Simulation summary

At the r2SCAN meta-GGA level, HfY2MgO6 [R-3] (on the lattice of MgLa2HfO6) (remark: without LO-TO splitting) shows a maximum zone-center phonon frequency (no LO-TO splitting) of 658 cm-1. According to r2SCAN+D3(BJ), Ti6Te3Se [Amm2] has an atomic volume of 21 Å^3/atom. According to HSE06 hybrid DFT, GaPt2Zr2Sb [I-42d] (at 2 GPa) has a (V − V0)/V0 of -1.287 %. According to MEAM (force field), Fe3Al [Fm-3m] has a frequency of the lowest Γ-point optical mode (negative values denote imaginary frequencies) of 232.3 cm-1. At the DFT-LDA level, Sn3Si6C [Imm2] shows a density of electronic states g(E) within roughly 0.2 eV on either side of the Fermi level of 0.129 states/eV per atom. According to r2SCAN meta-GGA, CuPdRhZr [Pmmm] has a density of 10.04 g cm⁻³, a mean distance to the closest neighbouring atom of 2.690 angstrom, a lattice parameter a of 3.672 angstrom, a lattice parameter b of 3.931 angstrom, a unit-cell edge length c of 4.172 angstrom and an average Cu-site bond length (12 nearest neighbors) of 2.778 angstrom. According to DFT (PBEsol), SrBa3Na4As4 [P-43m] has a bulk elastic modulus of 29 GPa. At the r2SCAN meta-GGA level, Zn3HgSn2Te6 [P3m1] shows an atomic volume of 34 Å^3/atom.